Simulation summary

Task: estimate the r2SCAN meta-GGA result for PuLuO4 (C2/m).
Answer: magnetic moment 0.50 μB per atom

Task: estimate the r²SCAN+rVV10 result for Nb4S9 (P3m1) (remark: the magnetic order is undecided).
Answer: magnetic moment 0.00 μB per atom

Q: What does r2SCAN meta-GGA give for Al2InSb3 (Cmc21)?
A: The bulk modulus is 52 GPa.

Task: estimate the HSE06 hybrid DFT result for Ba3Si2Te6 (R-3c).
Answer: E_f -1.21 eV atom⁻¹

Q: What does r2SCAN meta-GGA give for a (111)-oriented surface of Ga6Pd7Na4 (Im-3m)?
A: The γ_surf is 0.84 J m⁻².

Task: estimate the HSE06 hybrid DFT result for LiBaAgSiO4 (I-4).
Answer: calculated E_gap 3.75 eV

Task: estimate the r²SCAN+rVV10 result for a (10-12)-oriented surface of HgXe35 (P-6m2).
Answer: γ_surf 0.07 J m⁻²

Task: estimate the DFT (PBEsol) result for BeNi2Ta (P63/mmc).
Answer: modulus of rigidity (G) 74 GPa and modulus of elasticity 200 GPa

Q: What does r2SCAN meta-GGA give for SnOsCo2Sc12Si2 (Immm) (remark: the magnetic order is undecided)?
A: The maximum magnetic moment on an individual atom is 0.67 μ_B, the Js is 0.00 T, the Fermi-level spin polarization magnitude is 57 % and the energy advantage of parallel spin alignment over the best alternative arrangement is 0.0 meV per magnetic atom.

Task: estimate the r2SCAN meta-GGA result for indium monoselenide (InSe) (P-3m1).
Answer: modulus of rigidity (G) 11 GPa and modulus of elasticity 27 GPa

Q: What does an optimally tuned hybrid with spin-orbit coupling give for Zn2O2H2 (Pmn21)?
A: The calculated E_gap is 5.30 eV.

Task: estimate the r²SCAN+rVV10 result for CsCuSiS3 (C2221).
Answer: average volume per atom 25.9 A^3/atom

Task: estimate the HSE06 hybrid DFT result for CsTaF6 (R-3).
Answer: calculated E_gap 8.61 eV

Task: estimate the r2SCAN meta-GGA result for B3C17 (R-3).
Answer: magnetic moment 0.00 μB per atom

Task: estimate the r²SCAN+rVV10 result for fcc La (Fm-3m).
Answer: elongation ratio of the Wulff shape 1, particle flatness (Wulff model) 1, Wulff-shape surface energy Σγ_hkl A_hkl/ΣA_hkl 0.89 J m⁻², formation energy of a 5 nm nanoparticle 0.256 eV atom⁻¹ and Wadell sphericity of the Wulff polyhedron 0.96

Q: What does r2SCAN meta-GGA give for a (0001)-oriented surface of In3CuGd12O24 (R-3)?
A: The workfunction is 5.46 eV.

Q: What does HSE06 hybrid DFT give for PbTlF3 (Pnma)?
A: The calculated E_gap is 3.87 eV.

Q: What does r2SCAN meta-GGA give for In6RuNi2Te (Fmm2)?
A: The mass density is 8.53 g/cm³, the energy of cohesion is 3.38 eV atom⁻¹ and the electronic density of states at the Fermi level N(EF) is 0.354 per eV per atom.

Q: What does r²SCAN+rVV10 give for the (130) surface of YCdAsSe (C2/m)?
A: The γ_surf is 0.73 J m⁻².

Task: estimate the r²SCAN+U result for a (211)-oriented surface of WRh2O6 (P42/mnm).
Answer: γ_surf 1.60 J m⁻²

Task: estimate the r2SCAN meta-GGA result for Ni2Ga3 (Cm).
Answer: E_f -0.37 eV atom⁻¹

Task: estimate the r²SCAN+rVV10 result for W19S36 (R3).
Answer: bulk modulus 59 GPa

Task: estimate the r²SCAN+rVV10 result for In4TeSe3 (R-3m).
Answer: modulus of rigidity (G) 14 GPa and modulus of elasticity 36 GPa

Task: estimate the r2SCAN meta-GGA result for Ga2Ni2Ca (I4/mmm) (remark: the magnetic order is undecided).
Answer: magnetic moment 0.00 μB per atom

Task: estimate the r²SCAN+rVV10 result for Na3TlLa3YSe8 (R-3m).
Answer: modulus of rigidity (G) 23 GPa and modulus of elasticity 58 GPa

Q: What does r²SCAN+rVV10 give for Sn4Zn3CdN8 (C2)?
A: The E_f is -0.07 eV atom⁻¹.

Task: estimate the r2SCAN meta-GGA result for Sn3Al3Pt4Pd4Hf6 (P-4m2) (remark: with spin-orbit coupling).
Answer: decomposition energy (negative if stable) 41 meV/atom

Q: What does HSE06 hybrid DFT give for scandium oxyorthosilicate (Sc2SiO5) (Pnnm)?
A: The calculated E_gap is 6.46 eV.

Q: What does r²SCAN+rVV10 give for Ca8Sr3Ba5Si8 (Pm)?
A: The calculated E_gap is 0.44 eV.

Task: estimate the r²SCAN+rVV10 result for a (001)-oriented surface of MgLiNaGeSe4 (I-4).
Answer: γ_surf 0.59 J m⁻²

Task: estimate the r²SCAN+rVV10 result for Si2SeS3 (P42/nmc).
Answer: magnetic moment 0.00 μB per atom

Task: estimate the r²SCAN+rVV10 result for GaBe2Hg2CuTe6 (C2).
Answer: mass density 6.64 g/cm³, decomposition energy (negative if stable) 18 meV/atom and energy of cohesion 2.92 eV atom⁻¹